compound & symmetry & system & theory & remark & density of states within about 0.4 eV of the Fermi level [states/eV per atom] \\
\hline
TaMo2Si6 & C222 & - & GGA-PBEsol & - & 0.271 \\
tetragonal ThCuAsO & P4/nmm, tetragonal & - & GGA-PBEsol & - & 0.061 \\
PtTe2 & P-3m1 & Ti substituting for Pt, 25% Ti & r2SCAN+rVV10 & doubtful: the average over energy may be far from the value at the Fermi level itself, and can even change the other way & 0.337 \\
monoclinic Au$_5$Ag$_6$Ga & C2/m, monoclinic & neutral Au vacancy (next to 6 Ag and 6 Au), 36-atom supercell & r2SCAN+D3(BJ) & - & 0.278 \\